rutile magnesium fluoride, phosphorus dopant on a fluorine site | r2SCAN | Bader charge on P for defect charge state q = -2: -2.21 e
a-InGaZnO$_{4}$ model prepared by cooling at 270 K/ps, O atom (bonded to 1 In, 1 Ga and 1 Zn; 2.59 Å from the defect) at an O vacancy holding one H (charge +1; as H on metal; the missing O was bonded to 2 In and 2 Ga; nearest metals Ga at 1.9 Å, In at 2.2 Å, Ga at 2.6 Å, In at 2.8 Å and In at 3.5 Å) | r2SCAN (remark: such values missed their lab check; a learned potential made the glass) | C_Q (e²qQ/h) of ¹⁷O: 5.68 MHz | EFG asymmetry parameter η: 0.30
copper (Fm$\bar{3}$m, No. 225), randomly distributed H interstitials, N$_{defects}$/N$_{sites}$ = 12.0/100 | PBEsol | Fermi-level DOS per atom: 0.26 states/(eV atom)
bixbyite In2O3 (Ia-3), B on In's site, on the 24d site with 6 O neighbours at a mean 2.19 Å | r2SCAN | no. of unpaired electrons for defect charge +4: 0.0 | no. of unpaired electrons for defect charge +3: 1 | no. of unpaired electrons for defect charge +2: 0.0 | no. of unpaired electrons for defect charge +1: 1 | no. of unpaired electrons for defect charge 0: 0.0 | B site-projected magnetic moment inside the PAW augmentation sphere, defect charge +3: -0.01 μ_B
Ga-Zn-O in the amorphous phase (Ga:Zn at. ratio 1:2), hydroxyl's H at interstitial H (charge -1; with two electrons trapped on metals) | LAK on r²SCAN geometries (remark: such values missed their lab check, which had only other elements; a learned potential made the glass; some sites may ionize in a larger cell; some sites include a lasting rearrangement of the glass; most sites are probably less stable than at charge +1) | mean magnitude of the ²H quadrupolar coupling constant C_Q over 8 sites: 0.226 MHz | ²H quadrupole coupling e²qQ/h (C_Q), smallest magnitude among 8 sites: 0.125 MHz | maximum magnitude of the ²H quadrupolar coupling constant C_Q over 8 sites: 0.294 MHz | 1σ spread in the magnitude of C_Q(²H) across 8 sites: 0.067 MHz
interstitial chlorine in amorphous indium gallium zinc oxide (In:Ga:Zn = 1:2:1), where at net charge -1 it sits as a chloride ion forming a 2.32 Å Cl–Ga bond plus 2.70 Å and 2.79 Å Cl–Zn bonds, electron chemical potential at the CBM, referred to (1/2)Cl$_{2}$ | r2SCAN (remark: a learned potential made the glass; not checked against measurements; one site in one model) | E^f (q = -1): -0.73 eV
Cu atom dissolved interstitially in amorphous As$_{2}$Se$_{3}$, net charge +1, Fermi energy at midgap, cell average over ground-state sites | r²SCAN+rVV10 on r²SCAN geometries (remark: not checked against measurements; a learned potential made the glass; the guest binds to a flaw of the glass in some cells) | E$_{sol}$ (ref. bulk Cu): -0.03 eV | solution energy (atomic Cu reference): -4.17 eV
CHF$_{3}$ adsorbed on the hydroxylated ($\bar{1}$11) surface of monoclinic HfO$_{2}$ carrying 2.3 terminal OH, 2.3 bridging OH and 2.3 H$_{2}$O per nm², adsorbed as the whole molecule, 0.76 per square nanometre | rev-vdW-DF2//r²SCAN+rVV10 (remark: not checked against measurements) | adsorption energy E$_{ads}$ (negative = exothermic): -0.43 eV